{"compound": "gas-phase reaction Hf(OMe)4(OMe2) → Hf(OMe)4 + Me2O", "method": "ωB97M-V//PBE0-D3(BJ)", "remark": "not checked against measurements", "Gibbs energy of reaction at 298 K and 1 bar [kJ/mol]": 4, "Gibbs energy of reaction at 500 K and 1 bar [kJ/mol]": -27}
{"compound": "the gas-phase abstraction Zn(CH3)2 + O → Zn(CH2)(CH3) + OH", "method": "r²SCAN-D4//ωB97X-D3(BJ)", "reaction enthalpy at 298 K [kJ/mol]": -33.8}
{"compound": "reaction Al(CH3CH(CH2)CH3)* → Al* + CH3CH(CH2)CH3* on Al/Cu-terminated η2-CuAl(001) (axes b < c < a)", "method": "optB88-vdW//rev-vdW-DF2", "remark": "this method puts whole depositions too far uphill", "reaction energy (each species adsorbed separately) [eV]": -0.28}
{"compound": "zinc-blende GaP", "space_group": "F-43m", "system": "Si on Ga's site next to a vacancy of Ga, charge 0, spin 1, about Cs symmetry, nucleus: P with 3 Ga at 2.35 Å, with the most spin, mean of 2 alike", "method": "r²SCAN on HSE06 geometries", "remark": "the isotropic part lacks core polarization", "isotropic ³¹P hyperfine coupling a [MHz]": 257, "axial ³¹P hyperfine coupling b (A∥ = a + 2b) [MHz]": 93.2}
{"compound": "O vacancy with added H near the amorphous HfO₂/amorphous Al₂O₃ interface", "system": "5.5 Å into the a-HfO₂ from interface 1", "method": "HSE06", "remark": "one site in one model; a lower structure may be missing; the passivant doesn't stay bonded at the defect; includes a wider rearrangement of the stack; an unsure charge correction; not checked against measurements", "passivation reaction energy (negative if exothermic) exchanging atoms with H2 molecules (Fermi level at mid-gap of amorphous HfO2) [eV]": -0.50}
{"compound": "Cl solute at the Σ19(331)[11̄0] STGB in fcc Cu", "system": "substituted for Cu, areal solute concentration 0.9 atoms/nm²", "method": "r²SCAN + Landauer transport", "remark": "this method missed its lab check on pure metals' clean boundaries; may not be converged", "specific resistance added to the clean boundary's [fΩ m²]": 0.122, "specific resistance [fΩ m²]": 0.376, "mean electron reflection probability [%]": 30.3, "Landauer conductance per area [×10¹⁵ S/m²]": 0.8057}
{"compound": "monoclinic BiSbTe₃", "space_group": "P2/m", "system": "Cl substituting for Te (Cl_{Te}), ordered alloy, 1e Wyckoff site, mixed Sb2Bi4 coordination shell, average bond length 3.23 Å", "method": "HSE06", "distance from the Cl atom to its nearest neighbour, Bi (charge +1) [Å]": 3.20, "displacement of the Cl atom from the lattice site (charge +1) [Å]": 0.02}
{"compound": "interstitial Ti in amorphous Zr₄₁Si₁₁N₄₈", "system": "relaxed from the largest voids, site-averaged", "method": "r2SCAN", "remark": "a learned potential made the glass", "Bader charge of Ti (at the easiest hop's saddle) [e]": 1.42, "Bader volume of Ti (at the easiest hop's saddle) [Å³]": 11.7, "magnetic moment of Ti (at the easiest hop's saddle) [μB]": 0.5, "distance from Ti to its nearest atom (at the easiest hop's saddle) [Å]": 1.97}